Compound & Space group & Case & Functional & Remark & Result \\
\hline
the reaction TiCl4(g) + 11/2 SiH4(g) → TiSi2(s) + 1/2 SiCl2(g) + 3 SiH3Cl(g) + 13/2 H2(g) & - & - & RPBE//rev-vdW-DF2 & this method missed its lab check, putting depositions too far uphill & reaction energy (electronic) 1.01 eV; Gibbs free energy of reaction at 200 °C and 1 bar partial pressure of each gas -1.01 eV; Gibbs free energy of reaction at 300 °C and 1 bar partial pressure of each gas -1.39 eV; Gibbs free energy of reaction at 400 °C and 1 bar partial pressure of each gas -1.79 eV \\
Si–O bond-breaking reaction of SiF$_3$-OGa(OH)$_2$(H$_2$O) (a molecular model of gallium silicate) with HF and H$_3$O⁺ acting together in water & - & reactants plus 3 explicit H2O, preformed etchant complex conc. 1 M, associative mechanism & ωB97M-V/C-PCM//B3LYP-D4 & this method missed its lab check; the metal has fewer neighbors than in many solids, so may react far more easily than its film; the metal may hold too few waters; forms with a further bridge, which can be much lower, were left out & free energy of activation ΔG$_{act}$ (25 °C, max. rise from reactants or any prior minimum) 35.6 kJ/mol; log₁₀(k$_{TST}$/s⁻¹) per bond (25 °C, [preassociated etchant] = 1 M) 6.6 \\
anatase TiO$_2$:Ta (I41/amd) with Ta_Ti on 6.25% of Ti sites, 1.8×10²¹ cm⁻³ & - & non-SOC calculation, ordered array of neutral impurities, host at its undoped r2SCAN lattice constants & HSE06 on r2SCAN geometries & this method missed its lab check & optical effective mass of the undoped host in the rigid-band approximation at the same electron concentration 1.01 m₀; ħω_p (unscreened, undoped host in the RBA, equal electron density) 1.58 eV \\
HCOOH(ads) → CHOH(ads) + O(ads) on Ir(111) at a CO precoverage of 7.8 nm⁻² & - & periodic surface cell of 1.03 square nanometres & optB88-vdW//rev-vdW-DF2 & not checked against measurements; the layer rearranges into a higher form than its reference, and a lower one may exist & reaction energy at infinite separation of the adsorbed species 0.75 eV \\
a 4-atom Ag cluster on Mo(110), with half a layer of O in threefold hollows (2×1) & - & lowest heaped or upright form & r2SCAN+rVV10 & - & shortest Ag-Ag bond length in the cluster 2.65 angstrom; shortest interatomic distance to Mo in the surface 2.80 angstrom; sum of the Bader charges of the cluster atoms -0.11 e; Σm_Hirshfeld over the cluster atoms (spin only) 0.0 μB; cluster adhesion energy referenced to the unrelaxed gas-phase cluster in its supported shape (positive means bound) 5.18 eV \\
a-InGaZnO$_4$ with 6.9 surface OH sites per nm² & - & band of the Ti-O stretch of O bonded to Ga and Ti (one mode per cell) at the reacting site after the step O-H* + TiCl4 → O-TiCl3* + HCl, slab model with a cell area of 1.2 nm² & rev-vdW-DF2 & not checked against measurements; one small patch, and a learned potential made the glass; the product may have lower forms & IR band intensity per simulation cell (electric field along the surface normal) 83 km/mol \\
C & Fd-3m & Au on C's site, charge +1, spin 1, about C3v symmetry, nucleus: C with 3 C at 1.49 to 1.51 Å and 1 Au at 1.90 Å, 1.9 Å from the atom with the most spin, mean of 3 alike & hybrid DFT (HSE06) & - & ¹³C hyperfine A-tensor eigenvalue closest to zero 1.46 MHz; intermediate-magnitude principal value of the ¹³C hyperfine tensor 3.40 MHz; largest-magnitude principal value of the ¹³C hyperfine tensor 66.5 MHz; core contribution to A$_{iso}$(¹³C) -26.6 MHz \\
rhombohedral YOF & R-3m & Be on Y's site & hybrid DFT (HSE06) & the carriers may be the host's own; a charge may not be stable; not checked against measurements & maximum stable charge state 3 e \\
an extra Co atom in amorphous Ta3N5 & - & mean over cells' lowest sites & DD-PBE0 on r2SCAN geometries & not checked against measurements; a learned potential made the glass; an electronic state is unsure & (+3/+2) level relative to the valence band maximum 0.90 eV \\
Cu2Al3 & P-3m1 & free-standing 0.2 nm thick (11-20) film, 1 atomic layer & DFT (r2SCAN) & - & density of states at the Fermi level 0.573 states/(eV atom) \\
dissociation of adsorbed CHC(CH)N into adsorbed CHCCH and N on the Co/Si-terminated CoSi$_2$(110) surface & - & - & optB88-vdW//rev-vdW-DF2 & not checked against measurements & reaction energy at infinite separation of the adsorbed species 1.28 eV \\
gaseous Zr(vinyl)(NMe2)3⁻ & - & doublet, anion of: tris(dimethylamido)(vinyl)zirconium & ωB97X-D3(BJ) & the ion is at best metastable & distance from the zirconium centre to a ligand carbon atom 2.143 angstrom; shortest centre–ligand Zr–N bond distance 2.108 angstrom; longest centre–ligand distance r$_{max}$(Zr–N) 2.117 angstrom; smallest carbon–zirconium–nitrogen angle 108 deg; θ$_{max}$(C–Zr–N) 117 deg; smallest angle subtended at zirconium by two bonded nitrogen atoms 107 deg \\
AlN(0001) with 3/4 ML of F (1 ML = one per top-layer Al atom) & - & O atom (bonded to C) of intact adsorbed CO, adsorbed at an areal density of 1.00/nm² & r2SCAN ΔSCF on r2SCAN+rVV10 geometries & not checked against measurements; the slab has an unscreened polarization field; a bond of the surface opens; less sure, as electrons probably drifted into a level that the hole pulls down & E$_B$(O 1s) − E$_B$(O 1s, O bonded to C in CO gas) -1.03 eV; final-state relaxation contribution to the O 1s chemical shift from oxygen bonded to carbon in the free CO molecule -2.53 eV \\
C-type yttrium oxide & - & Ge$_\text{Y}$-N$_\text{O}$, most stable configuration of each charge state & hybrid DFT (HSE06) & not checked against measurements & formation energy change ΔE$_{form}$ of the defect in charge state 0 for a -1.5% hydrostatic change in cell volume -132 meV; formation energy change ΔE$_{form}$ of the defect in charge state 0 for a +1.5% hydrostatic change in cell volume 122 meV; formation energy shift for q = 0 under -2% in-plane biaxial strain on (001), energetically preferred orientation -240 meV; formation energy shift for q = 0 under +2% in-plane biaxial strain on (001), energetically preferred orientation 76 meV; formation energy at -1% strain under [110] uniaxial stress relative to the unstrained crystal, charge state 0, energetically most favourable orientation -50 meV; formation energy at +1% strain under [110] uniaxial stress relative to the unstrained crystal, charge state 0, energetically most favourable orientation -8 meV \\
H interstitial near the interface between HfO$_2$/SiO$_2$ and Si$_{0.75}$Ge$_{0.25}$(001) strained to Si & - & 0.1 Å into the Si0.75Ge0.25 from interface 1, the upper (001) face of Si0.75Ge0.25 against SiO2, bonded to 1 Ge + 1 Si at charge +1, bonded to 1 Si at charge -1, Fermi level at the VBM of Si0.75Ge0.25, against H2 molecules & DFT (r2SCAN) & one site in one model; not checked against measurements & E$_f$ (q = +1) 0.64 eV; E$_f$ (q = 0) 0.89 eV; E$_f$ (q = -1) 1.36 eV \\
HfZrO4 & P-1 & interstitial Pd, an ordered alloy & G0W0 from r2SCAN + r2SCAN relaxation energies & a lower state may be missing; less sure for a partly filled d or f shell; a charge may not be stable; the host's gap may be too narrow; not converged with the cell's size; not checked against measurements & (+2/+1) level relative to the valence band maximum 2.94 eV; (+1/0) level relative to the valence band maximum 3.11 eV \\